Simulation summary

the reaction Ru(PF3)5(g) + 15/2 CH3OH(g) → Ru(s) + 15/2 CO(g) + 5 PH3(g) + 15 HF(g); optB88-vdW//rev-vdW-DF2 (remark: this method missed its lab check, putting depositions too far uphill); reaction energy (electronic): 21.13 eV; reaction free energy at 200 °C with each gas at 1 bar: 5.50 eV; reaction free energy at 300 °C with each gas at 1 bar: 2.75 eV; reaction free energy at 400 °C with each gas at 1 bar: -0.02 eV
the reaction MoBr4(g) → Mo(s) + 2 Br2(g); RPBE//rev-vdW-DF2 (remark: this method missed its lab check, putting depositions too far uphill); reaction energy (electronic): 2.94 eV; reaction free energy at 200 °C with each gas at 1 bar: 2.46 eV; reaction free energy at 300 °C with each gas at 1 bar: 2.37 eV; reaction free energy at 400 °C with each gas at 1 bar: 2.28 eV
reaction Rh(EtCp)(cod)(g) + 67/2 N2O(g) → Rh(s) + 15 CO2(g) + 7 H2(g) + 67/2 N2(g) + 7/2 H2O(g), cod: 1,5-cyclooctadiene; r2SCAN+rVV10//rev-vdW-DF2 (remark: this method missed its lab check, putting depositions too far uphill); reaction energy (electronic): -79.05 eV; reaction free energy at 200 °C with each gas at 1 bar: -98.79 eV; reaction free energy at 300 °C with each gas at 1 bar: -102.32 eV; reaction free energy at 400 °C with each gas at 1 bar: -105.93 eV